Pd3Fe [R-3m], (11-20) facet, slab thickness = 8.2 Å / LDA (remark: doubtful: it includes the strain energy of another functional's geometry) / surface energy: 2.3 J/m^2
ordered Zr0.5Ti0.5O2 [P-421m], (100) facet, slab thickness = 7.1 Å / OFR2 / ionization energy: 7.4 eV
Ti5MoCo4 [P4/mmm] / PBEsol / electronic density of states near the Fermi level (within about 0.4 eV): 1.064 states/eV per atom
RhFeBaAs2 [I-4m2] / r2SCAN / lattice constant a: 4.007 Å / cell parameter along the c axis: 12.82 Å
ordered Sr0.2Ca0.8O [C2/m], (010) facet, slab thickness = 3.4 Å / LDA / ionization energy: 3.6 eV
ordered Sc0.25Ga0.25Al0.5N [Pm] / HSE06 / theoretical bandgap: 4.4 eV
ordered Cd0.6Hg0.4Te [Cm], Cl at the Te position (next to 4 Cd), substitution level 1/15 / PBEsol / theoretical HOMO-LUMO gap: 0.000 eV
NbVO4 [C2/c] / r2SCAN+rVV10 / maximum local spin moment: 1.534 Bohr magnetons
Sn3InAg12 [P4/mmm], neutral Ag vacancy (site 3 of 5), calculated in a cell of 32 atoms / TM / electronic density of states near the Fermi level (within about 0.4 eV): 0.347 states/eV per atom
PdNbSi [Pnma], (110) facet, slab thickness = 8.1 Å / PBEsol / theoretical bandgap: 0.0 eV
ordered HfTe0.5Se3.5 [Pm] / PBEsol / polycrystalline longitudinal sound velocity: 3.336 km/s / aggregate shear-wave velocity V_S: 2.134 km/s / elastic-constant Debye temperature T_D: 240.4 K
PdRhFe [P4/nmm], (110) facet, slab thickness = 3.8 Å / r2SCAN / theoretical bandgap: 0.0 eV